Calculated properties

Q: What does r2SCAN give for Tb₁₆PdP₁₅ (terbium palladium phosphide) (space group Im3̄m, no. 229)?
A: The formation energy is -1.80 eV per atom.

Task: estimate the r2SCAN result for LiRh4Al3 (space group I4/mmm).
Answer: formation energy -0.99 eV per atom

Experimentally, RuS2 (Pa-3) has a formation enthalpy of -47 kcal/mol (298 K).
Q: What does r2SCAN give for pyrite-type RuS₂ (space group Pa3̄, no. 205)?
A: The formation energy is -0.70 eV per atom.

Q: What does r2SCAN give for the Fe-Co compound Fe₂Co₁₃ (space group C2/m, no. 12)?
A: The formation energy is -0.05 eV per atom.

Q: What does r²SCAN+rVV10 give for Y₅Cu₂Te₂ (yttrium copper telluride) (space group Cmce, no. 64)?
A: The formation energy is -0.79 eV per atom.

Q: What does r2SCAN give for RhSiTe (space group Pbca)?
A: The formation energy is -0.56 eV per atom.

Task: estimate the r²SCAN0 result for GaRhF₆ (gallium rhodium fluoride) (space group R3̄, no. 148).
Answer: formation energy -2.53 eV per atom

Q: What does PBEsol give for ScNiSr₂PO₃ (space group P4/nmm, no. 129)?
A: The formation energy is -2.48 eV per atom.